DFT results

We ran LAK on r2SCAN geometries on an O atom (bonded to 2 In, 1 Ga and 1 Zn; to 2 In and 1 Zn without the defect; 3.97 Å from the defect) at interstitial H (charge -1; as H on metal; nearest metals Zn at 1.6 Å, In at 2.0 Å, Zn at 2.5 Å, Zn at 2.5 Å and Ga at 3.0 Å) in amorphous InGaZnO4 (remark: such values missed their lab check; a learned potential made the glass; usually not the lowest form at this charge; the sign means little, as η is near 1) and found that its ¹⁷O C_Q is -1.75 MHz.